Crystal  Case  Method  Remark  E$_{seg}$,min (from a bulk Ru interstitial site, negative if bound) [eV]
O at the (11-23)[1-100] symmetric tilt grain boundary in hcp Ru  one solute atom per 0.83 nm²  RPBE  the same calculation in r2SCAN missed its lab check  -1.60